Calculated properties

[LDA] CoNiO4 (Amm2): heat of formation = -1.06 eV per atom
[MACE-MPA-0 (machine-learned potential)] YLaTaNbO8 (P2): heat of formation = -3.34 eV per atom